Computed values

Within RPBE//r²SCAN+rVV10, the reaction Al* + 3 F* + Sn(acac)2(g) → Al vacancy + AlF2(acac)(g) + SnF(acac)(g) at a top Al atom (originally bonded to 5 F) on α-AlF3(01-12) at its fivefold site (1.92 nm² cell) (remark: r2SCAN+rVV10 missed its lab check on which materials etch) is found to have a ΔE_rxn per atom removed (overall reaction) of 1.78 eV.

The reaction Al* + 3 F* + 2 PMe3(g) → Al vacancy + AlF3(PMe3)2(g) at a top Al atom (originally bonded to 2 O and 2 F) on amorphous Al2O3 with 7.2 F per nm² (1.11 nm² cell) was studied in HSE06-D3(BJ)//r²SCAN+rVV10 (remark: not checked against measurements; one patch of a glass that a learned potential made; the surface is metastable, as it has a lower form), where its ΔE_rxn per atom removed (overall reaction) equals 0.91 eV.